HSE06-D3(BJ)//r2SCAN+rVV10 predicts that Hf(NO3)4 adsorbed on a full inhibitor layer of acetic acid (bound by AcOH + NH2* → C2H3O2* + NH3; 4.3 per nm²), less one molecule per cell, on amorphous Si3N4, surface groups: 4.3 NH2/nm² + 4.3 NH/nm² (1.16 nm² of surface per supercell) (remark: not checked against measurements; one patch of a glass that a learned potential made; the slab has a lower form) has an adsorption energy for molecular (undissociated) adsorption, negative if favourable of -1.15 eV.
r2SCAN + Landauer transport gives O at the Σ7 (321)[-111] symmetric tilt grain boundary in fcc Rh (interstitial, 1.23 solute atoms per nm²) (remark: this method missed its lab check on pure metals' clean boundaries; may not be converged) a segregation-induced change in GB specific resistance of -0.025 fΩ m², an area-normalized resistance of 0.478 fΩ m², a mean probability of electron backscattering at the interface of 52.5 % and a G/A (Landauer) of 1.098 ×10¹⁵ S/m².
hybrid DFT (HSE06) predicts that vacant O site near the boundary between non-crystalline SiO2 and non-crystalline InGaZnO4 (distance to interface 1 = 0.8 Å, in a-InGaZnO4, nearest neighbors 1 × Ga, 1 × In, 1 × Si) (remark: one site in one model; a metastable level; the glass itself may hold the carrier; this method missed its lab check; includes rebonding) has an unrelaxed trap level (0 → +1, initial-state geometry) above the valence band top of amorphous InGaZnO4 of 0.69 eV, a relaxation energy after the vertical transition from charge 0 to +1 of 1.92 eV and a mass-weighted distortion ΔQ (+1/0) of 24.1 amu^½ Å.
DLPNO-CCSD(T)/CBS//B3LYP-D4 plus ωB97M-V/SMD solvation predicts that HF attack on an In(OH)2(H2O)-PH2 cluster representing InP with In–P bond rupture in aqueous medium (with 3 extra explicit water molecules and 1 M etchant, route where the new group first attaches to the metal) (remark: this method missed its lab check; the change with temperature is unreliable; the metal has fewer neighbors than in many solids, so may react far more easily than its film; the metal may hold too few waters; ωB97M-V's barriers on metals are below measured ones) has a log10 of the pseudo-first-order Eyring rate constant per bond in s⁻¹ at 80 °C and 1 mol/L etchant of 0.3.
transition-state theory on optB88-vdW//r2SCAN+rVV10 (no better than guessing on published processes) predicts that the initial uptake of bis(cyclopentadienyl)ruthenium after the inhibitor 3-hexyne (100 Pa; a full layer wherever it stays) on uncovered Cu(111) compared with a SiOCH surrogate, methylated amorphous SiO2 carrying 2.8 Si-bound CH3 and 1.4 OH per nm² (precursor partial pressure 10 Pa) (remark: r2SCAN+rVV10 missed its lab check on sticking probabilities; first steps on ideal surfaces, not a film's selectivity; one patch of a glass that a learned potential made; the slab may have a lower form; this approach missed its lab check on selectivity; uptake on Cu(111) is rough; uptake on SiOCH may be too low) has a log10 of the Cu(111)/SiOCH uptake rate ratio at 150 °C of 11.2, a log10 of the Cu(111)/SiOCH uptake rate ratio at 250 °C of 8.3 and a log10 of the Cu(111)/SiOCH uptake rate ratio at 350 °C of 6.5.
B2GP-PLYP-D3(BJ)//ωB97X-D3(BJ) predicts that the gas-phase ion-pair formation e⁻ + InH2(OEt) → InH(OEt)⁺ + H⁻ + e⁻ (remark: not checked against measurements) has a 0 K thermochemical threshold energy of 9.10 eV.
r2SCAN+rVV10 gives single K atom on free-standing monolayer 1H-MoS2 with a V_MoS3 vacancy complex (one Mo and three neighbouring S, cut from the upper face) (adatom arriving from the upper side, at its relaxed position) a q_Bader(K) of 0.89 e, a Hirshfeld spin population of K, N↑ − N↓ of 0.01 μ_B, a net magnetic moment (spin) of 1 μ_B, a shortest potassium–sulfur distance of 3.32 Å and a shortest potassium–molybdenum distance of 3.64 Å.
DFT (r2SCAN) predicts that an In atom (bonded to 5 O; 3.95 Å from the defect) at interstitial H (charge -1; as a hydroxyl; nearest metals In at 2.5 Å, In at 2.6 Å, In at 2.6 Å, In at 2.7 Å and Zn at 3.4 Å) in amorphous InGaZnO_x (In/Ga/Zn molar ratio 5/1/3) (remark: such values missed their lab check, which had only other elements; a learned potential made the glass; it may ionize in a larger cell; metals trap two of the electrons, and in HSE06 such forms are almost never as stable as charge +1; includes a lasting rearrangement of the glass; the sign means little, as η is near 1) has a ¹¹⁵In quadrupolar coupling constant C_Q of 240 MHz and a quadrupolar asymmetry parameter ηQ of 0.95.
r2SCAN+rVV10 predicts that W on free-standing pristine graphene under +4% biaxial strain (tensile) (where the adatom comes to rest) has a q_Bader(W) of 0.44 e and a shortest tungsten–carbon distance of 2.34 Å.
DFT (r2SCAN) gives TiSi2 (Fddd) (C54 structure, axes b < a < c, in shear on (001) along [110], other stresses relaxed) (remark: not checked against measurements) an engineering shear strain γ at the ideal shear strength of 23.6 %.
PBE0-D3(BJ)/SMD//B3LYP-D4 with 12 explicit outer waters predicts that [Ba(OH)(H2O)7]⁺ = [Ba(OH)2(H2O)5] + H2O + H⁺ (aqueous) (remark: the same calculation in ωB97M-V/SMD missed its lab check; the method's mean absolute error on like measurements is 2.2 log units) has a negative base-10 logarithm of the acid dissociation constant at 25 °C of 14.0.
DFT (PBEsol) predicts that an indium atom occupying a silicon lattice site (In_{Si}) in CaF2-type nickel disilicide (remark: not checked against measurements) has a triply degenerate eigenvalue of the elastic dipole tensor (> 0 for dilatation of the crystal) of 8.4 eV.
rev-vdW-DF2//r2SCAN+rVV10 predicts that the reaction H* + H* → H2(g) (recombinative desorption) at neighbouring atoms of two dimers in one row (Si-H and Si-H) on otherwise clean Si(001)-2×1, calculated in a cell of four dimers (slab model with a 1.18 nm² lateral cell) (remark: not checked against measurements; a bare dimer is flat rather than buckled in some state; a state with two lone dangling bonds may have a lower, spin-polarized form) has a reaction energy to the separated products of 1.52 eV and a ΔEr to the adsorbed product state, prior to desorption of 1.94 eV.
r2SCAN with semicore states predicts that an O atom (bonded to 2 In and 2 Ga at 1.97 to 2.22 Å) in amorphous InGaZnO_x (In/Ga/Zn molar ratio 2/3/1) (non-defective cell, melt-quench realization 2) (remark: such values missed their lab check; a learned potential made the glass; the sign means little, as η is near 1) has a ¹⁷O C_Q of -2.27 MHz.
hybrid DFT (HSE06) gives an oxygen vacancy (V_{O}) in hafnon (hafnium orthosilicate) (charge +1, spin 1/2, about Cs symmetry, nucleus: Hf with 7 O at 2.02 to 2.26 Å, 3.74 Å from the atom with the most spin) (remark: this charge is never the stable one; the isotropic part lacks core polarization) a ¹⁷⁷Hf HFC principal value Aii (lowest in magnitude) of 14.2 MHz, an intermediate-magnitude principal value of the ¹⁷⁷Hf hyperfine tensor of 15.2 MHz and a ¹⁷⁷Hf principal hyperfine coupling constant (largest in magnitude) of 25.5 MHz.
optB88-vdW//rev-vdW-DF2 gives the elementary step CCHCC* → CHC* + C2* on Si-terminated PtSi(011) (b < a < c setting) (remark: not checked against measurements) a reaction energy relative to isolated adsorbed species, without coadsorbate interactions of 1.41 eV.
DFT (r2SCAN) gives wurtzite Al0.67Sc0.33N with Ca on 6.25% of the cation sites and compensating vacancies on 2.08% of the N sites (fully relaxed Al29Sc16Ca3N47 supercell, one special quasi-random structure) a piezoelectrically stiffened longitudinal sound velocity along the c axis of 8.63 km s⁻¹.
DFT (r2SCAN) predicts that F at an interstitial site in amorphous In-Zn oxide (In:Zn = 2:1 at. ratio) (fluoride-type F with three In nearest neighbors (2.13, 2.23, 2.44 Å), defect in the -1 state) (remark: a learned potential made the glass) has a wavenumber of the highest harmonic normal mode of the defect in a frozen host of 410 1/cm and a Bader charge of that F of -0.80 e.
r2SCAN+rVV10 predicts that the reaction [C4H10O3Si]H* + Ru(EtCp)2 → [C4H10O3Si]Ru(EtCp)* + EtCpH (Ru(EtCp)2 = bis(ethylcyclopentadienyl)ruthenium) at a full inhibitor layer of butyltrihydroxysilane (bound by Si(nBu)(OH)3 → SiC4H11O3* + ½ H2; 5.6 per nm²) on bare (100) face of TiN (1.78 nm² of surface per supercell) (remark: not checked against measurements; from a constrained structure, not a true saddle; its electronic state is in doubt) has an activation barrier from the adsorbed state of 8.81 eV.
DFT (PBEsol) predicts that an interstitial hydrogen atom (H_{i}) in zinc blende gallium(III) phosphide (defect charge of +1) (remark: rough, as an atom is too loosely held to be harmonic) has an on-site force constant of H along the softest direction of 0.4 eV/Å², an intermediate principal value of the onsite force-constant tensor Φii of the hydrogen atom of 0.4 eV/Å² and a H self-force constant along the stiffest principal axis of 19.0 eV/Å².
PW6B95-D3(BJ) on a saddle from the learned potential OrbMol-v2 gives the gas-phase oxidative addition of CH3CH2I to PtCl2(CO)2 to form Pt(C2H5)Cl2I(CO)2 (remark: not checked against measurements; DFT didn't confirm this saddle; backside and radical paths weren't searched) a singlet TS electronic energy with respect to the isolated reactants of 197.1 kJ/mol.
optB88-vdW//rev-vdW-DF2 gives the dissociation of adsorbed CH3CH2CH2 into adsorbed CH3CH2CH and H on the Ni/Si-terminated NiSi(111) surface (remark: not checked against measurements) a reaction energy relative to isolated adsorbed species, without coadsorbate interactions of 0.11 eV.
DFT (LDA) predicts that a 5-layer stack of WSe2 in AbA CaC BcB CbC BaB stacking (site order: bottom to top, uppercase = anion) (remark: not checked against measurements; the LDA lacks long-range dispersion) has an interlayer binding energy Eb per interface of 12.68 meV Å⁻².
DFT (r2SCAN) predicts that LuOsB2 (Pnma) (structure optimized with r2SCAN, axes chosen so that c > a > b) has a G/A (ballistic) across (111) of 0.239 ×10¹⁵ S/m².